We ran HISS on an O vacancy near the interface of amorphous La2O3 on amorphous SiO2 (4.0 Å into the amorphous La2O3 from interface 2, at a site bonded to 4 La) (remark: one site in one model; not converged with the cell's size; the same calculation in HSE06 missed its lab check) and found that its effective electron correlation energy, U_eff, of the defect in charge state 0 is 0.52 eV and its effective electron correlation energy, U_eff, of the defect in charge state -1 is 0.20 eV.

We ran HSE06//r2SCAN+rVV10 on initially bare monoclinic WO3(001), after adsorbing 1.8 HBr per nm² (1.08 nm² cell) and found that its valence band edge of the top half of the slab, referenced to the vacuum level is -7.66 eV and its CBM of the slab's upper half vs. vacuum is -6.19 eV.

We ran rev-vdW-DF2 on the reaction Al(iPr-amd)(CH3)* → Al(CH3)* + iPr-amd* on Al-terminated NiAl(100) (iPr-amd: N,N'-diisopropylacetamidinate) (remark: this method puts whole depositions too far uphill) and found that its reaction energy at infinite separation of the adsorbed species is -0.45 eV.

When a complex of a germanium vacancy and a germanium vacancy (VGe–VGe) in zinc-blende SiGe (chemically ordered alloy, total spin moment of 1 μ_B in the -1 charge state and 0 μ_B in the -2 charge state) is calculated with HSE06 hybrid DFT (remark: the same atoms are lower as another defect; from an extrapolated curve; such barriers missed their lab check, and real ones can be far lower), the classical barrier for electron capture at charge state -1 (configuration-coordinate diagram) is 0.04 eV.

When NiCl2 + N2H4 → Ni(NH2)2Cl2 (gas phase, oxidative addition) is calculated with transition-state theory with Eckart tunneling on PW6B95-D3(BJ)//ωB97X-D3(BJ) (remark: the same calculation in ωB97M-V missed its lab check on rates; spin-contaminated; needs a change of spin, so may be far slower; may be far slower at low pressure; the pair may be trapped as a complex), the log10 k (k in cm³ molecule⁻¹ s⁻¹, 100 °C, triplet path, high-pressure limit) is -26.4, the log10 k (k in cm³ molecule⁻¹ s⁻¹, 200 °C, triplet path, high-pressure limit) is -23.4, the log10 k (k in cm³ molecule⁻¹ s⁻¹, 300 °C, triplet path, high-pressure limit) is -21.4 and the log10 k (k in cm³ molecule⁻¹ s⁻¹, 400 °C, triplet path, high-pressure limit) is -19.9.

When a complex of lanthanum replacing zirconium and an oxygen vacancy (LaZr–VO) in zirconium silicate in I41/amd (charge -2, spin 1/2, about Cs symmetry, nucleus: O with 1 Si at 1.69 Å and 2 Zr at 2.11 to 2.32 Å, 2.32 Å from the atom with the most spin) is calculated with HSE06 hybrid DFT, the ¹⁷O Fermi contact term is 10.2 MHz, the axial component of the ¹⁷O hyperfine tensor, (A∥ − A_iso)/2 is 1.06 MHz, the quadrupolar coupling constant χ of oxygen-17 is -2.51 MHz, the ηQ is 0.52, the net spin within the atom's Voronoi cell is 0.005 electrons and the s contribution to the site's PAW-sphere spin magnetisation is -0.001 electrons.

We ran RPBE-D3//r2SCAN+rVV10 on CF3COOH adsorbed on bare monoclinic HfO2(-111) (coverage 0.76 per nm², intact) (remark: not checked against measurements; at best metastable, as a reacted form is lower in r2SCAN+rVV10; a bond of the surface opens) and found that its E_slab+ads − E_slab − E_ads,free is -1.43 eV.

When the band of the antisymmetric C-H stretch of CH3 bonded to Si (2 modes per cell) at the reacting site after the step SiHMe3 → SiMe3* + H* on bare Mo(110) (1.1 nm² cell) is calculated with DFT (PBEsol) (remark: not checked against measurements; the product may have lower forms), the absolute IR intensity A per cell (E-field perpendicular to the surface) is 1.7 km/mol.

When a free-standing (001) film of 10 cation layers cut from rutile (P42/mnm) GeO2 (2×2 cell, with 4 H2O taken up on each face per 78 Å² cell) is calculated with r2SCAN+rVV10 (remark: not checked against measurements), the average cation Bader charge in cation layer 1 from the surface (averaged over both surfaces) is 2.51 e, the average cation Bader charge in cation layer 2 from the surface (averaged over both surfaces) is 2.59 e, the average cation Bader charge in cation layer 3 from the surface (averaged over both surfaces) is 2.59 e, the average cation Bader charge in cation layer 4 from the surface (averaged over both surfaces) is 2.59 e and the average cation Bader charge in cation layer 5 from the surface (averaged over both surfaces) is 2.59 e.

When an O atom (neighbours In at 2.10 Å (which has 5 O), In at 2.15 Å (5 O), In at 2.16 Å (6 O); 2.56 Å from the defect) at interstitial H (charge -1; as H on metal; nearest metals In at 1.8 Å, Ga at 2.3 Å, Ga at 2.5 Å, In at 3.0 Å and In at 3.1 Å) in In-Ga-O in the amorphous phase (In:Ga at. ratio 1:2) is calculated with HSE06 on r2SCAN geometries (remark: such values missed their lab check; a learned potential made the glass; usually not the lowest form at this charge), the oxygen-17 quadrupolar coupling C_Q is 5.52 MHz and the asymmetry parameter η of the electric field gradient tensor is 0.42.

When an ordered monolayer of the phosphonic acid C7H9O3P (R-PO(OH)2 → RPO3H* + ½ H2, R = benzyl) on bare Ag(111) (3.97 molecules per nm², 2 per cell) is calculated with BEEF-vdW on rev-vdW-DF2 geometries (remark: not checked against measurements), the average reaction energy per adsorbate (uncoated surface and gas as reference, negative = favourable) is -0.99 eV and the work function of the surface without the monolayer is 4.67 eV.

When a surface Ga atom (bonded to 4 O; 4.7 Å below the adsorbate-free surface's top heavy atom) beside the adsorbed product of the step O-Sn(OMe)3* + H2O → O-Sn(OH)(OMe)2* + MeOH (earlier: Sn(OMe)4 monomer binds at O-H and loses OMe as MeOH) on amorphous InGaZnO4 with 6.9 OH per nm² (coverage 0.86 per nm²) is calculated with PBEsol ΔSCF on r2SCAN+rVV10 geometries (remark: its lab check passed, but had no case like this; one small patch, and a learned potential made the glass; the surface is metastable, as it has a lower form; the product may have lower forms), the Ga 2p3/2 core-level shift with respect to the substrate line is -0.03 eV.